Calculated properties

- a-SiO2 with an OH site density of 4.1 sites/nm², reaction [C5H15N2Si]* + Ru(tmm)(CO)3 → [C5H15N2Si]Ru(tmm)(CO)2* + CO (Ru(tmm)(CO)3 = tricarbonyl(trimethylenemethane)ruthenium) at a full inhibitor layer of tris(dimethylamino)(methyl)silane (bound by SiMe(NMe2)3 + H* → SiC5H15N2* + C2H7N; 1.4 per nm²), cell footprint 1.45 nm², gas pressure set to 10 Pa: transition-state theory on optB88-vdW//r2SCAN+rVV10 (remark: not checked against measurements; an unconfirmed saddle; one patch of a glass that a learned potential made; the slab has a lower form; with estimated vibrations) log10 of the net rate per site in s⁻¹ at 150 °C, ignoring competing reactions -15.9, log10 of the net rate per site in s⁻¹ at 250 °C, ignoring competing reactions -13.2, log10 of the net rate per site in s⁻¹ at 350 °C, ignoring competing reactions -11.3